Calculated properties

Pb6 S1 Se5 [C2/m] ((100)-plane biaxial strain: -0.5%) was studied in r2SCAN meta-GGA, where its lowest optical phonon frequency at Γ (imaginary shown as negative) equals 18.89 1/cm. C2 N3 Ta2 Ti3 [P-6m2] was studied in r²SCAN+D3(BJ), where its net magnetic moment μ equals 0.25 μB per atom. L12 Pt₃Ni was studied in DFT (PBEsol), where its mean atomic volume equals 14.0 A^3/atom. Within r²SCAN+D3(BJ), In2Bi2Se5 [P-3m1] (-4.5% biaxial strain in the (0001) plane) is found to have a mean atomic volume of 26.0 A^3/atom. Within HSE06 hybrid DFT, WZn2Ag [P4/mmm] is found to have a formation energy from the elements of 0.15 eV atom⁻¹. Within PET-OMAD-S (machine-learned potential), Ag6 Ba1 Mg4 Sr1 [P6/mmm] (+4.5% (10-10) biaxial strain, out-of-plane dimension fixed) is found to have a strain energy per atom of 28.03 meV per atom and an average of the two in-plane principal stresses (tension taken as positive) of 3.941 GPa. Ba1 Cu1 Li1 O4 Sr1 [Pmmm] was studied in r2SCAN meta-GGA (remark: doubtful), where its CBM effective mass equals 1.38 m_0. Within HSE06 hybrid DFT, Al1 Hg1 I1 Se1 [P3m1] is found to have a calculated density of 5.117 g/cm3, an avg. NN distance r_NN of 2.818 Å, a lattice parameter a of 3.896 Å, a lattice parameter c of 10.70 Å and an average nearest-neighbor distance at the 3-coordinate Se site of 2.478 Å. Al1 In3 P3 Sb1 [Pm] (+1.2% uniaxial deformation along [100]) was studied in PET-MAD-S 1.6 (machine-learned potential) (remark: without LO-TO splitting), where its ω_max(Γ) equals 410 1/cm. Within HSE06 hybrid DFT, Al1 As1 Ca1 O1 [P6₃mc] is found to have a formation energy from the elements of -1.99 eV atom⁻¹. Within N12-SX, Al4 N3 P1 [P-43m] ((001)-plane biaxial strain: +0.75%) is found to have a calculated energy band gap of 0.52 eV. HfZrAsP [P63mc] was studied in PET-OMat-S (machine-learned potential) (remark: without LO-TO splitting), where its ω_max(Γ) equals 373 1/cm. Within MACE-MPA-0 (machine-learned potential), O2 Sc3 Se1 [Immm] (remark: without LO-TO splitting) is found to have an ω_max(Γ) of 350 1/cm. C1 Ge1 Si1 [Imm2] (-1.5% uniaxial deformation along [100]) was studied in GFN1-xTB (tight binding), where its lowest optical phonon frequency at Γ (imaginary shown as negative) equals 91.70 1/cm. As measured, unstrained ZnTiO3 (R-3) has a band gap of 3.1 eV. ilmenite-type zinc metatitanate ((0001)-plane biaxial strain: -1.2%) was studied in HISS, where its calculated energy band gap equals 5.54 eV. Al1 Ga2 N1 P2 [Imm2] (at p = 2 GPa) was studied in AM05, where its mean atomic volume equals 16.6 A^3/atom. Within r2SCAN meta-GGA, W2TiC2Si [Amm2] is found to have a N(E) within ~0.2 eV of E_F of 0.621 states/eV per atom, a Drude plasma energy ħω_p averaged over directions of 3.415 eV and a directionally averaged resistivity–mean free path product of 13.98 10⁻¹⁶ Ω m². As measured, PbO (phase not stated) has a thermal conductivity of 2.77 W/(m K) (ceramic, 311 K, bulk density 7.98 g/cm3, not fully dense) and a thermal conductivity of 2.77 W/(m K) (ceramic, 311 K, not fully dense, bulk density 7.98 g/cm3, high vacuum apparatus). PbO [I4/m] was studied in DFT (PBEsol), where its lowest optical phonon frequency at Γ (imaginary shown as negative) equals 25.21 1/cm, its mean κ_lat (T = 300 K) equals 2.410 W/mK, its lattice thermal conductivity parallel to c (300 K) equals 5.815 W/mK and its lattice thermal conductivity (κ_xx + κ_yy + κ_zz)/3 at 300 K with one isotope per element equals 2.414 W/mK. Mn1 Ta3 [P4/mmm] was studied in rSCAN, where its calculated energy band gap equals 0.00 eV. C1 Ge8 Pb1 [R3m] was studied in r²SCAN+rVV10 (remark: doubtful), where its N(E) within ~0.2 eV of E_F equals 0.079 states/eV per atom. Sn1 Ta3 [Pm-3n] (-0.5% uniaxial deformation along [111]) was studied in HSE06 hybrid DFT (remark: doubtful: the k-mesh, or the interpolation on it, may be too coarse), where its N(E) within ~0.2 eV of E_F equals 0.822 states/eV per atom. Within MACE-MPA-0 (machine-learned potential), Ag2 S2 Se2 Si1 Zn1 [Fmm2] is found to have a bulk modulus of 52 GPa. Within WC, Ir7 Rh1 [Fm-3m] (remark: doubtful: it includes the strain energy of another functional's geometry) is found to have a formation energy from the elements of 0.00 eV atom⁻¹. Cd2 Hg1 O6 Zn3 [P3m1] was studied in DFT (PBEsol), where its formation energy from the elements equals -1.05 eV atom⁻¹.